Computed values

wurtzite AlN, Se(N), charge 0, spin 1/2, about Cs symmetry, nucleus: Al with 4 N at 1.90 to 1.92 Å and 1 Al at 2.64 Å, 2.64 Å from the atom with the most spin, mean of 2 alike
functional: DFT-HSE06
remark: the isotropic part lacks core polarization
smallest-magnitude principal component of A(²⁷Al): 1.06 MHz
intermediate-magnitude principal value of the ²⁷Al hyperfine tensor: 1.17 MHz
principal ²⁷Al hyperfine coupling of largest magnitude: 28.6 MHz

corundum (Al2O3), C(O)-Hf(Al), charge 0, spin 1/2, about C1 symmetry, nucleus: Al with 5 O at 1.87 to 2.06 Å and 1 C at 1.91 Å, 1.91 Å from the atom with the most spin
functional: DFT-HSE06
remark: the isotropic part lacks core polarization
smallest-magnitude principal component of A(²⁷Al): -35.4 MHz
intermediate-magnitude principal value of the ²⁷Al hyperfine tensor: -36.1 MHz
principal ²⁷Al hyperfine coupling of largest magnitude: -37.2 MHz